DFT results

Formula & Symmetry & System & Theory & Remark & Result \\
\hline
SnSb3Te6 & Cm, monoclinic & - & rVV10 & - & formation energy -0.14 eV per atom \\
PdAu6In2 & C2/m, monoclinic & - & SevenNet-l3i5 (machine-learned potential) & without LO-TO splitting & highest zone-center phonon 126 cm⁻¹ \\
BaSr2RhO5(010) & Immm, orthorhombic & 8.9 Å thick & r²SCAN+D3(BJ)-ATM & - & magnetic moment 0.11 μB per atom \\
α-NiMoO4 & - & magnesium-on-molybdenum substitution (site 1 of 2), 1-in-4 replacement & HSE06 & - & calculated gap between filled and empty levels 0.794 eV; net spin moment of the cell 6 μB; largest spin moment on one atom 1.697 μB \\
NbRhAu & I4mm, tetragonal & neutral antisite rhodium on the gold sublattice, 27-site supercell & HSE12s & - & density of states within about 0.4 eV of the Fermi level 0.428 states/eV per atom \\
Ni5Pd3B4 & Cm, monoclinic & - & HSE06 & doubtful: it includes the strain energy of another functional's geometry & energy of mixing from Pd2B and Ni2B in the Pnnm structure 83.78 meV/atom \\
Mg2CdZnO4 & P-4m2, tetragonal & silver-on-zinc substitution, 1-in-8 replacement & r²SCAN & - & net spin moment of the cell 1 μB; largest spin moment on one atom 0.352 μB \\
MgCu4P2(001) & P4_2/mnm, tetragonal & 5.6 Å thick & HSEsol & - & calculated band gap 0.00 eV \\
Hf2V2C3N & Pmmm, orthorhombic & neutral hydrogen interstitial, 32-site supercell & rev-vdW-DF2 & - & density of states within about 0.4 eV of the Fermi level 0.483 states/eV per atom \\
Pb8S5Se3 & P-1 & neutral Pb-on-Se antisite (site 2 of 2), 32-atom cell & HSE06 & doubtful: the run may have ended in a false, metastable or unconverged electronic or spin state & calculated gap between filled and empty levels 0.000 eV \\
Ca2CoPt3Si4 & P-4m2, tetragonal & neutral calcium self-interstitial, 30-site supercell & PBEsol+DMFT & - & largest lasting moment of a d shell in the paramagnet 0.256 μB; largest instantaneous moment of a d shell 1.387 μB \\
TiRu5Si4 & P4/mmm, tetragonal & - & r²SCAN & - & lattice constant a 2.946 Å; lattice constant c 14.69 Å; density 8.667 g/cm³; mean distance to the nearest neighbour 2.536 Å; shortest distance between two atoms 2.516 Å \\